DFT (PBE) gives LaRh6ZnGe3 (space group P-6m2, no. 187) a calculated density of 9.74 g/cm³, a decomposition energy ΔE_d (compound minus competing phases) of 74 meV/atom, an energy of cohesion of 5.22 eV per atom and a density of states at the Fermi energy of 0.70 per eV per atom.